First-principles data

monoclinic Cs₂FeCrCl₆ (space group C2/m) by r2SCAN+U => largest atomic moment 3.58 μB, magnetisation 0.00 T, lead of parallel spins over the best other order -2 meV per magnetic atom
monoclinic Fe₃W₇N₁₂ (space group C2/m) by r²SCAN (remark: the magnetic order is undecided) => largest atomic moment 3.38 μB, magnetisation 0.61 T, size of the spin polarisation at Fermi level 80 %
monoclinic CsMoP₂S₇ (space group C2) by r²SCAN => largest atomic moment 1.92 μB, magnetisation 0.00 T, lead of parallel spins over the best other order -29 meV per magnetic atom
MnAlF5 (space group Cmcm) by r2SCAN+U+rVV10 => largest atomic moment 4.18 μB, magnetisation 0.00 T, lead of parallel spins over the best other order -2 meV per magnetic atom [experiment: MnAlF5 (phase not stated): ordered moment 4.05 μB (for Mn, 1.2 K)]
K2CoI4 (space group P21) by r2SCAN+U+rVV10 => largest atomic moment 2.59 μB, magnetisation 0.00 T, lead of parallel spins over the best other order -2 meV per magnetic atom
tetragonal Fe₇As (space group I4/mmm) by r²SCAN => largest atomic moment 2.79 μB, magnetisation 2.25 T, size of the spin polarisation at Fermi level 30 %, lead of parallel spins over the best other order 65 meV per magnetic atom
monoclinic Ag₅CuPt₂O₈ (space group P2/m) by r²SCAN => largest atomic moment 0.50 μB, magnetisation 0.02 T, size of the spin polarisation at Fermi level 45 %, lead of parallel spins over the best other order 18 meV per magnetic atom
Gd3AuO6 (space group P-1) by GGA-PBE => largest atomic moment 6.79 μB, magnetisation 0.00 T, lead of parallel spins over the best other order -5 meV per magnetic atom
rutile vanadium(IV) oxide by GGA-PBE => largest atomic moment 0.83 μB, magnetisation 0.39 T, size of the spin polarisation at Fermi level 100 %, lead of parallel spins over the best other order 18 meV per magnetic atom
orthorhombic manganese(II) selenate (space group Cmcm) by GGA-PBE => largest atomic moment 4.00 μB, magnetisation 0.00 T, lead of parallel spins over the best other order -45 meV per magnetic atom [experiment: ordered moment 4.76 μB (α, NiSO4 type, for Mn, 5 K, neutron diffraction)]
GdNiGa4 (space group Cmcm) by r²SCAN => largest atomic moment 7.06 μB, magnetisation 0.00 T, size of the spin polarisation at Fermi level 0.0 %, lead of parallel spins over the best other order -8 meV per magnetic atom
tetragonal MnAu₂O₄ (space group I4₁/a) by r2SCAN+U => largest atomic moment 4.30 μB, magnetisation 0.00 T, lead of parallel spins over the best other order -8 meV per magnetic atom
orthorhombic RbKVO₃ (space group Cmcm) by r²SCAN (remark: the magnetic order is undecided) => largest atomic moment 0.75 μB, magnetisation 0.11 T, lead of parallel spins over the best other order 0.0 meV per magnetic atom
MgFeNi2Sb2 (space group I-42d) by r²SCAN => largest atomic moment 3.30 μB, magnetisation 0.45 T, size of the spin polarisation at Fermi level 100 %, lead of parallel spins over the best other order 64 meV per magnetic atom
monoclinic FeWCl₆ (space group Cc) by r2SCAN+U+rVV10 => largest atomic moment 4.02 μB, magnetisation 0.12 T, lead of parallel spins over the best other order -72 meV per magnetic atom
Mn3GeO6 (space group R3) by r2SCAN+U => largest atomic moment 4.12 μB, magnetisation 0.34 T, lead of parallel spins over the best other order -30 meV per magnetic atom
cubic Fe₃Sn (space group Pm-3m) by r²SCAN => largest atomic moment 2.81 μB, magnetisation 1.65 T, size of the spin polarisation at Fermi level 14 %, lead of parallel spins over the best other order 152.1 meV per magnetic atom [experiment: Fe3Sn (D0_19, P63/mmc): ordered moment 2.27 μB (for Fe, 77 K); Fe3Sn (P63/mmc): saturation magnetisation 1.48 T (300 K)]
rhombohedral In₆RuO₁₂ (space group R-3) by r²SCAN (remark: the magnetic order is undecided) => largest atomic moment 1.05 μB, magnetisation 0.10 T, lead of parallel spins over the best other order 2 meV per magnetic atom
orthorhombic Fe₃O₂F₄ (space group Amm2) by r2SCAN+U => largest atomic moment 3.93 μB, magnetisation 0.11 T, lead of parallel spins over the best other order -140 meV per magnetic atom
orthorhombic BaCo₂OS₂ (space group Pmmn) by r²SCAN => largest atomic moment 2.13 μB, magnetisation 0.00 T, lead of parallel spins over the best other order -116 meV per magnetic atom
tetragonal La₂Cu₂O₅ (space group I4₁/amd) by r²SCAN => largest atomic moment 0.54 μB, magnetisation 0.00 T, lead of parallel spins over the best other order -71 meV per magnetic atom
cubic PaUTc₂ (space group Fm-3m) by r²SCAN => largest atomic moment 1.81 μB, size of the spin polarisation at Fermi level 42 %
tetragonal LaFe₄As₂ (space group P4₂/mnm) by r²SCAN => largest atomic moment 2.86 μB, magnetisation 1.10 T, size of the spin polarisation at Fermi level 55 %, lead of parallel spins over the best other order 40 meV per magnetic atom
monoclinic K₂MnI₆ (space group P2₁/c) by r2SCAN+U+rVV10 => largest atomic moment 4.09 μB, magnetisation 0.10 T, lead of parallel spins over the best other order 20.3 meV per magnetic atom
CeFeO3 (space group Pnma) by r2SCANh => largest atomic moment 3.92 μB, magnetisation 0.00 T
rhombohedral Li₄Fe₃RuO₈ (space group R-3m) by r2SCAN+U => largest atomic moment 3.94 μB, magnetisation 1.28 T, size of the spin polarisation at Fermi level 100 %, lead of parallel spins over the best other order 17 meV per magnetic atom
monoclinic Li₃Co₂Fe₂O₈ (space group C2/m) by r2SCAN+U => largest atomic moment 1.86 μB, magnetisation 0.27 T, lead of parallel spins over the best other order 1 meV per magnetic atom
WRe3O8 (space group P2) by r²SCAN => largest atomic moment 0.35 μB, magnetisation 0.07 T, size of the spin polarisation at Fermi level 4 %
BiMoI4Br2 (space group C2) by r2SCAN+rVV10 => largest atomic moment 2.16 μB, magnetisation 0.00 T, lead of parallel spins over the best other order -7 meV per magnetic atom
cubic perovskite thallium manganese trichloride (space group Pm-3m) by r2SCAN+U+rVV10 => largest atomic moment 4.42 μB, magnetisation 0.00 T, lead of parallel spins over the best other order -49 meV per magnetic atom [experiment: TlMnCl3 (phase not stated): ordered moment 4.7 μB (for Mn, 4.2 K, neutron diffraction)]
orthorhombic LiLaFeTe₃ (space group Cmcm) by r²SCAN => largest atomic moment 3.42 μB, magnetisation 0.00 T, lead of parallel spins over the best other order -48 meV per magnetic atom
CuFe2Se4 (space group Pban) by r2SCAN+rVV10 => largest atomic moment 3.05 μB, magnetisation 0.00 T, size of the spin polarisation at Fermi level 0.0 %, lead of parallel spins over the best other order -295 meV per magnetic atom